Calculated properties

* NaCaFeF6 [P-31c]: r2SCAN+U (remark: the magnetic order is undecided) net spin moment 0.00 μB per atom
* CrNb2S4 [Cc]: r2SCAN+rVV10 degree of spin polarisation of a current flowing in the best direction 0.0 %, largest altermagnetic band splitting 0.00 eV, average altermagnetic spin splitting 0.000 eV, energy of the lowest non-altermagnetic order relative to the lowest altermagnetic order -38.1 meV per magnetic atom